AlFe8Ta2Ti (space group P3m1, no. 156) by r2SCAN -> largest atomic moment 2.44 μB, magnetisation 1.12 T, size of the spin polarisation at Fermi level 19 %, lead of parallel spins over the best other order 23 meV per magnetic atom
LiTb2RuO6 (space group P21/c) by r2SCAN+rVV10 (remark: 4f moments left out) -> largest atomic moment 1.55 μB, magnetisation 0.00 T, lead of parallel spins over the best other order -19 meV per magnetic atom